DFT results

| formula | space group | functional | remark | heat of formation [eV per atom] |
|---|---|---|---|---|
| tetragonal TaAs2 (tantalum arsenide) | #139 | LDA | doubtful: it includes the strain energy of another functional's geometry | -0.33 |
| PbTiCl6 | R3 | vdW-DF2 | - | -1.87 |
| tetragonal La2ScAlO6 (lanthanum scandium aluminum oxide) | #87 | r2SCAN | doubtful: it includes the strain energy of another functional's geometry | -3.76 |
| YNbO4 | P21 | r2SCAN | doubtful: it includes the strain energy of another functional's geometry | -3.32 |